Computed values

According to LDA, Ta6CN2 in P312 (+1.2% uniaxial strain along [0001]) has an avg. transverse strain εT of -0.347 %.

According to PBEsol, CoNiSi4 in R-3m (+3% uniaxial strain along [0001]) (remark: doubtful) has an avg. transverse strain εT of -0.752 %.

According to PBEsol, akimotoite (MgSiO3) in R-3 (-1% uniaxial strain along [0001]) has an avg. transverse strain εT of 0.139 %.

At the PBEsol level, TiBiFe2O6 in R3, no. 146 (-2.4% uniaxial strain along [0001]) shows an avg. transverse strain εT of 0.694 %.

According to PBE, Mn2Pd3Ag3 in I4mm, no. 107 (+1.5% uniaxial strain along [001]) has an avg. transverse strain εT of -0.534 %.

According to PBEsol, 4H-SiC in P63mc (+0.5% uniaxial strain along [0001]) has an avg. transverse strain εT of -0.046 %.

According to PBE, Sc5Al2N7 in R-3m, no. 166 (+1% uniaxial strain along [0001]) has an avg. transverse strain εT of -0.156 %.

According to r2SCAN, Hg in P6/mmm (-1.6% uniaxial strain along [0001]) has an avg. transverse strain εT of 0.329 %.